At the r²SCAN level, La diffusion in bulk fcc Rh (remark: this method missed its lab check) shows an energy penalty for substitutional occupancy by La relative to its most stable state there of 0.00 eV and a ΔE(La_Rh–V_Rh) vs. the lowest-energy La configuration there of 0.64 eV.